{"compound": "Nb8Ir", "space_group": "Fmmm", "system": "(001) surface, 13.7 Å film", "method": "HSEsol", "work function [eV]": 4.72}
{"compound": "monoclinic LaPd2Sn2", "space_group": "C2/m, No. 12", "system": "(100)-oriented surface, 8.4 Å film", "method": "r²SCAN", "work function [eV]": 4.11}
{"compound": "hexagonal VMoSi", "space_group": "P-62m, No. 189", "system": "(10-10)-oriented surface, 11.5 Å film", "method": "r²SCAN", "work function [eV]": 4.59}
{"compound": "tetragonal Pd2In3", "space_group": "P4/mbm, No. 127", "system": "(100)-oriented surface, 10.9 Å film", "method": "v2-sregTM", "work function [eV]": 4.48}
{"compound": "rhombohedral CoPt2Pd", "space_group": "R-3m, No. 166", "system": "(11-20)-oriented surface, 4.1 Å film", "method": "HSE06", "work function [eV]": 4.62}
{"compound": "orthorhombic CoPS", "space_group": "Pca21, No. 29", "system": "(100)-oriented surface, 8.0 Å film", "method": "PBEsol", "work function [eV]": 4.93}
{"compound": "Fe4ZnGa", "space_group": "C2/m", "system": "(100) surface, 3.5 Å film", "method": "HISS", "remark": "doubtful", "work function [eV]": 3.29}
{"compound": "trigonal Mg3Y2Au4", "space_group": "P-3m1, No. 164", "system": "(11-20)-oriented surface, 9.5 Å film", "method": "HSE06", "work function [eV]": 3.59}
{"compound": "ZrCuSn", "space_group": "P-6m2", "system": "(11-20) surface, 4.4 Å film", "method": "vdW-DF2", "work function [eV]": 4.26}
{"compound": "IrPdGe", "space_group": "P4/nmm", "system": "(100) surface, 5.8 Å film", "method": "PBEsol", "work function [eV]": 4.97}
{"compound": "Ca6ZnGa", "space_group": "I4/mmm", "system": "(100) surface, 5.2 Å film", "method": "HSE06", "work function [eV]": 2.98}
{"compound": "tetragonal LaCoSb2", "space_group": "P4/nmm, No. 129", "system": "(100)-oriented surface, 10.9 Å film", "method": "WC", "work function [eV]": 3.74}
{"compound": "tetragonal ordered Zr0.5Ti0.5N", "space_group": "I41/amd, No. 141", "system": "(001)-oriented surface, 10.9 Å film", "method": "r²SCAN", "work function [eV]": 2.26}
{"compound": "Y4PtIn3", "system": "(110)-oriented film, about 10 Å thick (on the ordered crystal's own axes)", "method": "HSE06", "remark": "doubtful: this k-mesh is coarse for a metal", "work function [eV]": 3.50}
{"compound": "Mg2Pd3Sn", "space_group": "P-3m1", "system": "(10-10) surface, 3.9 Å film", "method": "HSE06", "work function [eV]": 3.47}
{"compound": "hexagonal LaZnSi", "space_group": "P-6m2, No. 187", "system": "(11-20)-oriented surface, 16.7 Å film", "method": "HSE06", "work function [eV]": 3.40}
{"compound": "trigonal NiCuSb2", "space_group": "P-3m1, No. 164", "system": "(10-10)-oriented surface, 14.0 Å film", "method": "r²SCAN", "work function [eV]": 4.60}
{"compound": "Ca3Mg2Zn2", "system": "(100)-oriented film, about 11 Å thick (on the ordered crystal's own axes), with In for the outermost Mg", "method": "r²SCAN", "work function [eV]": 3.50}
{"compound": "tetragonal MoCuAl4", "space_group": "P4/mmm, No. 123", "system": "(101)-oriented surface, 6.7 Å film", "method": "HSE06", "remark": "doubtful: the cells may differ in a second way, such as a distortion that only some of them made, so their differences needn't come from the stated change", "work function [eV]": 4.30}
{"compound": "Hf3ZrN3", "space_group": "R3m", "system": "(11-20) surface, 8.0 Å film", "method": "HSE06", "work function [eV]": 3.44}
{"compound": "trigonal SrAu2AgZn2", "space_group": "P-3m1, No. 164", "system": "(11-20)-oriented surface, 4.5 Å film", "method": "HSE06", "remark": "doubtful", "work function [eV]": 3.71}
{"compound": "tetragonal FePt5", "space_group": "P4/mmm, No. 123", "system": "(110)-oriented surface, 7.7 Å film", "method": "HSE06", "work function [eV]": 5.30}
{"compound": "tetragonal TaNb4Ga3", "space_group": "I4/mcm, No. 140", "system": "(101)-oriented surface, 11.3 Å film", "method": "r²SCAN", "work function [eV]": 4.05}
{"compound": "PdCu8", "system": "(100) film, about 12 Å thick ({110} on the underlying cubic axes), with Ag for the outermost Cu", "method": "PBEsol", "work function [eV]": 4.35}